First-principles data

Calculations on Sr2WO5 (space group C2/m) with G0W0@r2SCAN (with r2SCAN's spin-orbit coupling added) yield a calculated least direct gap by G0W0 with spin-orbit coupling of 4.66 eV and a calculated excess of the least direct gap over the band gap by G0W0 with spin-orbit coupling of 0.00 eV.